We ran TASK on r2SCAN geometries on ZnTe (F-43m) with Cl replacing 1.56% of the Te atoms (2.8×10²⁰ cm⁻³) (periodic doping, neutral charge state, lattice vectors held at pristine r2SCAN+rVV10 values, SOC off) (remark: not checked against measurements; the sampled k-points may miss some valleys) and found that its E$_{F}$ − E$_{C}$ (undoped host with the same number of electrons in jellium) is 0.389 eV. We ran HSE06 on r2SCAN geometries on cubic SiC (3C, F-43m) with 3.12% of the silicon atoms replaced by selenium (1.5×10²¹ cm⁻³) (neutral dopants in a periodic supercell, lattice constants fixed at the undoped r2SCAN values, -43m site symmetry, without SOC) (remark: not checked against measurements; another form is close in energy, and other methods may prefer it) and found that its E$_{F}$ − E$_{C}$ (rigid-band approximation, undoped host at the same electron concentration) is 0.983 eV and its rigid-band density of states at the Fermi level of the undoped host at the same electron concentration is 5.4e+21 per eV per cm³. We ran r2SCAN meta-GGA on cubic ZnS (F-43m) with I on 6.25% of the S sites (1.6×10²¹ cm⁻³) (periodic array of neutral dopants, at the undoped r2SCAN lattice, no spin-orbit coupling) (remark: not checked against measurements) and found that its E$_{F}$ − E$_{C}$ (rigid-band approximation, undoped host at the same electron concentration) is 1.178 eV and its rigid-band density of states at the Fermi level of the undoped host at the same electron concentration is 8.2e+21 per eV per cm³. We ran TASK on r2SCAN geometries on fluorine-doped Ga$_{2}$O$_{3}$ in the α (R-3c) phase (F on 2.08% of O sites, 1.3×10²¹ F atoms per cm³) (non-SOC calculation, ordered array of neutral impurities, host at its undoped r2SCAN lattice constants) (remark: not checked against measurements) and found that its E$_{F}$ − E$_{C}$ (undoped host with the same number of electrons in jellium) is 1.214 eV. We ran HSE06 on r2SCAN geometries on GaP (F-43m) with Te replacing 3.12% of the P atoms (7.7×10²⁰ cm⁻³) (non-SOC calculation, ordered array of neutral impurities, host at its undoped r2SCAN lattice constants) (remark: not checked against measurements; the sampled k-points may miss some valleys) and found that its E$_{F}$ − E$_{C}$ (undoped host with the same number of electrons in jellium) is 0.232 eV. When BAs (F-43m) with Ge on 6.25% of the B sites (2.3×10²¹ cm⁻³) (periodic array of neutral dopants, at the undoped r2SCAN lattice, no spin-orbit coupling) is calculated with r2SCAN meta-GGA (remark: not checked against measurements), the E$_{F}$ − E$_{C}$ (undoped host with the same number of electrons in jellium) is 0.442 eV. When Cl-doped cubic ZnS (F-43m) with 6.25% of the S sites substituted (1.6×10²¹ cm⁻³) (non-SOC calculation, ordered array of neutral impurities, host at its undoped r2SCAN lattice constants) is calculated with r2SCAN meta-GGA (remark: not checked against measurements), the E$_{F}$ − E$_{C}$ (rigid-band approximation, undoped host at the same electron concentration) is 1.178 eV and the rigid-band density of states at the Fermi level of the undoped host at the same electron concentration is 8.2e+21 per eV per cm³. We ran HSE06 on r2SCAN geometries on InGaZnO4 (R3m) with Sb on 25% of the Zn sites (3.1×10²¹ cm⁻³) (crystal with Ga and Zn in separate layers, periodic array of neutral dopants, at the undoped r2SCAN lattice, site symmetry 1, no spin-orbit coupling) (remark: not checked against measurements; the host is distorted throughout the cell; another form is close in energy, and other methods may prefer it) and found that its E$_{F}$ − E$_{C}$ (rigid-band approximation, undoped host at the same electron concentration) is 2.006 eV and its rigid-band density of states at the Fermi level of the undoped host at the same electron concentration is 3.2e+21 per eV per cm³. When cubic SrTiO$_{3}$ (Pm-3m) with H/(H+O) = 1.23% (6.2×10²⁰ cm⁻³) (non-SOC calculation, ordered array of neutral impurities, host at its undoped r2SCAN lattice constants) is calculated with r2SCAN meta-GGA (remark: not checked against measurements), the E$_{F}$ − E$_{C}$ (undoped host with the same number of electrons in jellium) is 0.112 eV. We ran HSE06 on r2SCAN geometries on BP (F-43m) with S replacing 1.56% of the P atoms (6.7×10²⁰ cm⁻³) (non-SOC calculation, ordered array of neutral impurities, host at its undoped r2SCAN lattice constants) (remark: not checked against measurements) and found that its E$_{F}$ − E$_{C}$ (undoped host with the same number of electrons in jellium) is 0.201 eV. We ran r2SCAN meta-GGA on wurtzite CdSe (P63mc) with Br on 2.78% of the Se sites (4.9×10²⁰ cm⁻³) (periodic array of neutral dopants, at the undoped r2SCAN+rVV10 lattice, no spin-orbit coupling) (remark: not checked against measurements) and found that its E$_{F}$ − E$_{C}$ (rigid-band approximation, undoped host at the same electron concentration) is 1.096 eV and its rigid-band density of states at the Fermi level of the undoped host at the same electron concentration is 1.1e+21 per eV per cm³. When anatase TiO$_{2}$ (I41/amd) with F/(F+O) = 1.56% (9.1×10²⁰ cm⁻³) (non-SOC calculation, ordered array of neutral impurities, host at its undoped r2SCAN lattice constants) is calculated with LAK on r2SCAN geometries (remark: not checked against measurements), the E$_{F}$ − E$_{C}$ is 0.301 eV.